DFT results

formula	space group	system	functional	remark	result
FeSi-type ruthenium monosilicide	-	Mn_i defect	r2SCAN with HSE06 band edges	an unsure finite-size correction; a lower state may be missing; a charge may not be stable; this method missed its lab check on levels	E_ZPL (hole capture, initial charge -1) 0.55 eV
CuAu-ordered GaAlAs2	P-4m2, tetragonal	Pd_i defect, chemically ordered alloy	DD-RSH-CAM	a lower state may be missing; this method missed its lab check on levels	no-phonon line energy for electron trapping by the defect in charge state +1 1.84 eV; relaxation energy E_rel (electron capture, initial charge +1) 0.23 eV; vertical emission energy for radiative electron capture by the +1 state 1.61 eV; PL FWHM (300 K, electron capture, initial charge +1) 0.27 eV
InAlP2	P-4m2	Mo on In's site	r2SCAN with HSE06 band edges	-	E_ZPL (hole capture, initial charge 0) 1.24 eV; reorganization energy for hole capture by the q = 0 defect 0.22 eV; average phonon energy for hole capture in charge state 0 35 meV; lower bound on the Huang–Rhys factor S for hole capture in charge state 0 6.2; classical NMP hole-capture barrier (initial charge state 0) 1.21 eV; PL band width W(300 K) for hole capture by the 0 state 0.27 eV